amorphous 2:2:1 indium-gallium-zinc oxide, O atom (bonded to 1 In, 1 Ga and 2 Zn at 1.88 to 2.16 Å), quenched sample no. 2, free of defects by LAK on r²SCAN geometries (remark: such values missed their lab check; a learned potential made the glass) => oxygen-17 quadrupolar coupling C_Q 2.05 MHz
hydroxylated wurtzite ZnO(0001), with 5.6 bridging OH per nm², surface unit cell of 1.08 nm² by r²SCAN+rVV10 (remark: the polar slab has an unscreened field) => vacuum-referenced VBM of the slab's upper half -4.23 eV, E_LUMO − E_vac for the upper half of the slab -2.66 eV
Rh in Fm-3m, No. 225, freestanding 0.66 nm (111) film, thickness: 3 atomic layers, adsorbate: O (ordered, top side only), coverage: 8 atoms/nm² by r²SCAN (remark: magnetic here, unlike the bulk, perhaps spuriously) => perpendicular offset Δz of O above the highest-lying atom of the film 1.16 Å, smallest O adatom–Rh nearest-neighbour separation 1.96 Å
amorphous InGaZnO4 of low density (4.75 g/cm³), O atom (bonded to 2 In, 1 Ga and 1 Zn; 3.97 Å from the defect) at interstitial H (charge -1; as a hydroxyl; nearest metals Ga at 2.5 Å, Zn at 2.5 Å, Ga at 2.9 Å, Zn at 2.9 Å and Zn at 3.2 Å) by HSE06 on r²SCAN geometries (remark: such values missed their lab check; a learned potential made the glass; metals trap two of the electrons, and in HSE06 such forms are almost never as stable as charge +1; includes a lasting rearrangement of the glass) => oxygen-17 quadrupolar coupling C_Q 3.99 MHz
Al adatom on the Al/Lu-terminated L1_2 Al3Lu(111) surface, ideal, unreconstructed surface by r²SCAN (remark: not checked against measurements; this ideal face wouldn't be stable in equilibrium) => effective energy of formation at 300 °C with respect to the bulk stoichiometric crystal -0.16 eV
isolated neutral V–Bi atom pair, CM-frame energies, classical scattering off the repulsive wall of the lowest electronic state found by scalar-relativistic ωB97M-V (remark: not checked against measurements) => diffusion cross section at 100 eV 5.03 Å², diffusion cross section at 300 eV 3.09 Å², diffusion cross section at 1000 eV 1.66 Å², diffusion cross section at 3000 eV 0.890 Å²
ScF3(100) (6-fold coordinated site), reaction Sc* + 3 F* + 2 HI(g) → Sc vacancy + ScFI2(g) + 2 HF(g) at a top Sc atom (originally bonded to 6 F), surface unit cell of 1.62 nm² by RPBE//r²SCAN+rVV10 (remark: r2SCAN+rVV10 missed its lab check on which materials etch; includes a rearrangement of the surface; the vacancy's form may be peculiar to r2SCAN+rVV10) => net reaction energy per atom removed 4.67 eV
the gas-phase dissociative electron attachment e⁻ + SnOI2 → SnOI + I⁻ by CCSD(T)//ωB97X-D3(BJ) (remark: not checked against measurements) => thermochemical reaction threshold ΔE(0 K) -1.02 eV
second transition state in the aqueous cleavage of the Si-O bond of SiF3-OSi(CH3)3 (a cluster model of a silylated oxide or low-k film) by water, 3 further explicit waters, in pure water, associative path; at this point: Si-O breaks and H transfer by ωB97M-V/SMD//B3LYP-D4 => bond order (Wiberg) of the Si–O linkage to the departing fragment 0.67, intrinsic atomic orbital (IAO) charge on the Si center 1.99 e, leaving O atom charge (IAO) -1.00 e
monoclinic P21/c Hf0.5Zr0.5O2 with 12.5% cation-site Ga doping and 3.12% of O sites vacant for charge compensation, fully relaxed, single Hf14Zr14Ga4O62 SQS by r²SCAN+rVV10 (remark: not checked against measurements) => min(apc, bpc, cpc) 5.098 Å, intermediate pseudocubic lattice constant 5.149 Å, max(apc, bpc, cpc) 5.288 Å
initially clean Si(100)-p(2×2) with buckled dimers after adsorption of 3.4 HBr molecules per nm², removal of one surface atom as SiBr(g), surface unit cell of 1.18 nm² by r²SCAN+rVV10 (remark: not checked against measurements; an upper bound) => energy of removal at the most favourable site found, using surface ligands where any are needed 6.36 eV
amorphous 3:1:2 indium-gallium-zinc oxide, O atom (bonded to 2 In and 1 Ga; to 2 In, 1 Ga and 1 Zn without the defect; 3.48 Å from the defect) at an O vacancy (charge +2; the missing O was bonded to 1 In, 1 Ga and 2 Zn; nearest metals Zn at 2.0 Å, Zn at 2.3 Å, In at 2.6 Å, Ga at 2.6 Å and In at 3.3 Å) by r²SCAN (remark: not checked against measurements; a learned potential made the glass; without the cell's charged background, about 0.2 eV higher per unit of positive charge; with the core hole its sign may differ) => O 1s binding energy shift without final-state effects, relative to the O average in the defect-free film 0.07 eV, O 1s BE shift (initial state only, same atom, defective minus pristine) -0.39 eV
Si dangling bond (backed by two Si and one O) with added H near the interface of HfO2/nitrided SiO2 on Si(001), top interface SiO2/Si(001), no. 1, 0.4 Å on the Si side by r²SCAN (remark: one site in one model; a lower structure may be missing; the same calculation in HSE06 missed its lab check) => reaction energy ΔE for passivation with a reservoir of H2 molecules (Fermi level in the middle of the silicon band gap, negative when exothermic) -1.31 eV
an N vacancy near the interface of SiO2 on Si3N4, 1.8 Å into the amorphous Si3N4 from interface 1, at a site bonded to 3 Si by HSE06 (remark: one site in one model; the defect moves or rebonds away from this site) => spin-only total magnetic moment of the supercell, charge state 0 1 μB, nearest Si–Si spacing across the vacancy for q = 0 2.93 Å, maximum on-site spin moment from Hirshfeld partitioning, on Si, charge state 0 0.48 μB
β-Si3N4(0001) with 6.0 NH2 and 6.0 NH per nm², reaction N-H* + SiH(NMe2)3 → N-Si(NMe2)3* + H2 (first ligand exchange), 1.50 nm² cell by transition-state theory on HSE06-D3(BJ)//r²SCAN+rVV10 (remark: r2SCAN+rVV10 missed its lab check on barriers) => log10 of the surface reaction rate constant in s⁻¹, starting from the adsorbed state, at 100 °C -12.1, log10 of the surface reaction rate constant in s⁻¹, starting from the adsorbed state, at 200 °C -6.9, log10 of the surface reaction rate constant in s⁻¹, starting from the adsorbed state, at 300 °C -3.6, log10 of the surface reaction rate constant in s⁻¹, starting from the adsorbed state, at 400 °C -1.2
isolated neutral O–K atom pair, state: lowest found, energy reference: free atoms by scalar-relativistic ωB97M-V (remark: not checked against measurements) => two-body interaction energy at 0.8 Å separation 74.53 eV, two-body interaction energy at 0.9 Å separation 42.67 eV, two-body interaction energy at 1 Å separation 24.98 eV, two-body interaction energy at 1.1 Å separation 15.00 eV, two-body interaction energy at 1.2 Å separation 9.183 eV, two-body interaction energy at 1.3 Å separation 5.542 eV
the gas-phase dissociative electron attachment e⁻ + Ir(iPr-amd)(CO) → Ir(CO) + iPr-amd⁻, iPr-amd: N,N'-diisopropylacetamidinato by r²SCAN-D4//ωB97X-D3(BJ) (remark: not checked against measurements) => thermochemical reaction threshold ΔE(0 K) 1.85 eV
Mo in Im-3m, No. 229, random distribution of Al on the Mo sublattice, 6.0 defects per 100 lattice sites by r²SCAN on PBEsol geometries => g(EF), electronic density of states per atom at the Fermi level 0.51 states/(eV atom)
gaseous CF3CH=CHF⁻, doublet, anion of: (E)-1,3,3,3-tetrafluoropropene by ωB97X-D3(BJ) (remark: the ion is at best metastable) => least positive fluorine partial atomic charge (Hirshfeld) -0.20 e, highest net charge on an individual fluorine atom from Hirshfeld population analysis -0.13 e, lowest net charge of one CH group from Hirshfeld population analysis -0.30 e, most positive Hirshfeld charge on a single CH group -0.17 e, Hirshfeld charge q of the C atom without C–H bonds 0.14 e, lowest integrated spin density on a single F atom (Hirshfeld partitioning) 0.01
amorphous 2:1:2 indium-gallium-zinc oxide, O atom (bonded to 3 In and 1 Ga; 3.45 Å from the defect) at an O vacancy (charge 0; the missing O was bonded to 1 In, 1 Ga and 2 Zn; nearest metals Zn at 1.5 Å, Ga at 1.7 Å, In at 1.9 Å, Zn at 2.6 Å and Zn at 3.6 Å) by HSE06 on r²SCAN geometries (remark: such values missed their lab check; a learned potential made the glass) => oxygen-17 quadrupolar coupling C_Q 2.42 MHz
the gas-phase dissociative ionization e⁻ + Rh(NH3) → Rh⁺ + NH3 + 2 e⁻ by ωB97M-V//ωB97X-D3(BJ) (remark: not checked against measurements; an atom's spin-orbit lowering may be too small) => thermochemical reaction threshold ΔE(0 K) 8.15 eV
gas-phase reaction Cd(OtBu)2 → Cd(OH)(OtBu) + Me2C=CH2 by transition-state theory on CCSD(T)//PBE0-D3(BJ) (remark: not checked against measurements) => log10 of the high-pressure-limit rate constant in s⁻¹ at 200 °C -13.7, log10 of the high-pressure-limit rate constant in s⁻¹ at 300 °C -8.8, log10 of the high-pressure-limit rate constant in s⁻¹ at 400 °C -5.3
methyl-functionalized amorphous SiO2 (model of SiOCH) with 2.8 Si-CH3/nm² and 1.4 OH/nm², reaction O-[C3H9Si]* + AlCl3 → O-AlCl2* + [C3H9Si]Cl at a full inhibitor layer of (dimethylamino)trimethylsilane (bound by SiMe3(NMe2) + H* → SiC3H9* + C2H7N; 0.7 per nm²), supercell area 1.45 nm², p_gas = 10 Pa by transition-state theory on HSE06-D3(BJ)//r²SCAN+rVV10 (remark: not checked against measurements; one patch of a glass that a learned potential made; the slab may have a lower form; with estimated vibrations) => log10(r_net / s⁻¹) per site at 150 °C, competing reactions neglected -3.9, log10(r_net / s⁻¹) per site at 250 °C, competing reactions neglected -2.9, log10(r_net / s⁻¹) per site at 350 °C, competing reactions neglected -2.5
freestanding (100)-oriented Hf0.5Zr0.5O2 thin film 6 cation layers thick, cut from the ferroelectric orthorhombic Pca2_1 phase, [001] polar axis, Hf and Zr on alternating atomic planes, HF adsorbed on both surfaces at 2 per 26 Å² each by r²SCAN on r²SCAN+rVV10 geometries (remark: not checked against measurements) => surface formation energy (mean of both faces, relative to the crystal and free HF at 0 K) -0.93 J/m2, formation energy relative to monoclinic P21/c bulk and gas-phase HF at 0 K -191.2 meV per cation, energy of the parent bulk crystal relative to the bulk monoclinic (P21/c) phase 54.6 meV per cation, adsorption energy per HF relative to the bare film (negative if favorable) -2.012 eV
bare Cu(111), reaction MoCl4* → MoCl3* + Cl* (further dissociation; following MoCl5 → MoCl4* + Cl*; the grafted Mo is bonded to three Cu of the surface), 0.88 nm² cell by r²SCAN+rVV10 (remark: not checked against measurements) => energy of reaction 0.54 eV
H2O2-mediated Zr–O bond scission in the ZrO2 model cluster ZrF3-OZr(OH)3 in water without cleavage of the etchant's O–O bond, 3 extra explicit H2O, [etchant] = 1 M, incoming ligand coordinates to the metal first by r²SCAN-D4/SMD//B3LYP-D4 (remark: this method missed its lab check; in ωB97M-V/SMD it lies below a neighboring minimum, so is no barrier from that side; includes the metal's uptake of water; the metal may hold too few waters; forms with a further bridge, which can be much lower, were left out) => Gibbs free energy of TS3 (Zr–O bond formation with H transfer) relative to the separated reactants at 25 °C -109.5 kJ mol⁻¹
gas-phase reaction GeMe2 → GeMe + Me by a collision-limit estimate on r²SCAN-D4//PBE0-D3(BJ) (remark: not checked against measurements; a structure keeps a stray imaginary mode) => log10 of the upper-bound first-order rate constant (s⁻¹) in the high-pressure limit at 200 °C -9.9, log10 of the upper-bound first-order rate constant (s⁻¹) in the high-pressure limit at 300 °C -5.1, log10 of the upper-bound first-order rate constant (s⁻¹) in the high-pressure limit at 400 °C -1.7
Cp adsorbed on Mo/N-terminated β-Mo2N(001) by optB88-vdW//rev-vdW-DF2 (remark: the same calculation in rev-vdW-DF2 missed its lab check) => formation energy relative to CH4(g) and H2(g) 3.91 eV
the gas-phase dissociative electron attachment e⁻ + CH2FCl → CH2Cl + F⁻ by r²SCAN-D4//ωB97X-D3(BJ) (remark: not checked against measurements) => thermochemical reaction threshold ΔE(0 K) 1.23 eV
Ir(111), with a quarter layer of O in fcc hollows (2×2), reaction Pt(MeCp)Me3 → C9H15Pt* + H* (dissociative adsorption), surface cell area 1.02 nm² by r²SCAN+rVV10 => qB(reacting Ir, TS) 0.01 e, qB(reacting C, TS) -0.09 e, qB(reacting H, TS) 0.03 e
monoclinic HfO2, C_O–F_O, charge 0, spin 1/2, on the O site with 4 Hf at a mean 2.20 Å and the O site with 3 Hf at a mean 2.08 Å, about C1 symmetry, nucleus: C with 4 Hf at 2.18 to 2.24 Å, part of the defect and with the most spin by PBEsol on HSE06 geometries (remark: this charge is never the stable one) => ¹³C Fermi contact term a 27.6 MHz, ¹³C anisotropic hyperfine parameter b (A∥ = a + 2b) 52.5 MHz, atomic spin population (Voronoi partitioning) 0.624 electrons
gaseous WO(OH)2, name: dihydroxooxotungsten by ωB97M-V//ωB97X-D3(BJ) (remark: not checked against measurements; spin-contaminated) => vertical photodetachment energy of the anion 1.49 eV